Simulation summary

formula	case	functional	remark	shortest O(adsorbate)-Zn(surface) bond length [Å]	shortest C(adsorbate)-O(surface) bond length [Å]	shortest H···O hydrogen-bond distance in O-H···O, adsorbate as donor [Å]	largest adsorption-induced change in C-O bond length [Å]	maximum adsorption-induced C–C bond length change [Å]	largest adsorption-induced change in C-F bond length [Å]
hexafluoroacetylacetone (enol) adsorbed on hydroxylated wurtzite ZnO(0001), with 5.6 bridging OH per nm²	associative (non-dissociative) adsorption at 0.92 nm⁻²	r2SCAN+rVV10	the slab has an unscreened polarization field; a bond of the surface opens	2.18	1.35	1.96	0.164	0.144	0.038